DFT (LDA) gives CsK3Te2 [P-4m2, tetragonal] a hole mass (harmonic mean over directions) of 1.976 m_e.
AK13 predicts that AgInSe3Zn [Cm, monoclinic] (remark: doubtful) has a hole mass (harmonic mean over directions) of 1.027 m_e.
HSE06+D3(BJ) predicts that Br5ILa2 [Cm, monoclinic] has a hole mass (harmonic mean over directions) of 0.779 m_e, a shear modulus (Hill average) of 14.85 GPa, a Young's modulus (Hill average) of 37.56 GPa, a highest zone-centre vibration of the computed cell of 167.9 cm⁻¹, an energy of mixing from LaI3 and LaBr3 in the Cmcm structure of 9.713 meV/atom and a Poisson's ratio (Hill average) of 0.264.
DFT-PBEsol gives HgMg2Te4Zn [P-4m2, tetragonal] a hole mass (harmonic mean over directions) of 0.233 m_e, a shear modulus (Hill average) of 14.04 GPa, a Young's modulus (Hill average) of 37.75 GPa, an elastic constant C11 of 64.07 GPa and an elastic constant C12 of 22.75 GPa.
WC predicts that ScSbO4 [Cmmm] has a hole mass (harmonic mean over directions) of 1.611 m_e.
mBEEF gives AgLaSeTe [R-3m, rhombohedral] a hole mass (harmonic mean over directions) of 0.895 m_e.
DFT (LDA) predicts that InSb2O4Br [P4/mmm] has a hole mass (harmonic mean over directions) of 0.656 m_e and a median energy of the optical transitions of 5.384 eV.
r2SCAN+D3(BJ) predicts that SrMgCdAs2O8 [R3] (remark: doubtful) has a hole mass (harmonic mean over directions) of 3.919 m_e.
HSE06+D3(BJ) predicts that Al4S3Se3 [Cm, monoclinic] (remark: doubtful) has a hole mass (harmonic mean over directions) of 0.634 m_e.
DFT-PBEsol gives AgZn3InTe5 [P1] a hole mass (harmonic mean over directions) of 0.173 m_e.
DFT-PBEsol predicts that Ge2MgO8Zn3 [R-3m, rhombohedral] has a hole mass (harmonic mean over directions) of 1.210 m_e, a shear modulus (Hill average) of 75.57 GPa, a Young's modulus (Hill average) of 199.1 GPa, a highest zone-centre vibration of the computed cell of 730.1 cm⁻¹, an energy of mixing from Mg2GeO4 and Zn2GeO4 in the Fd-3m structure of -3.566 meV/atom and a Poisson's ratio (Hill average) of 0.318.
DFT-r2SCAN gives CsLaSeTe [R3m, rhombohedral] (remark: doubtful) a hole mass (harmonic mean over directions) of 0.780 m_e.
DFT-r2SCAN predicts that F3InZn [Pm-3m, cubic] has a hole mass (harmonic mean over directions) of 1.492 m_e.
BEEF-vdW predicts that PbMg2ZnSe4 [Pm] has a hole mass (harmonic mean over directions) of 0.676 m_e.
DFT-r2SCAN gives Rb2KInBr4 [P2/m] (remark: doubtful) a hole mass (harmonic mean over directions) of 2.020 m_e.
MGGAC predicts that CuS6Y3 [P-1, triclinic] (remark: doubtful) has a hole mass (harmonic mean over directions) of 0.593 m_e.